Calculated properties

r2SCAN+rVV10 run on GeH2I2 (C2/m, monoclinic) finished: mean distance from the I site to its 4 nearest neighbours = 3.075 Å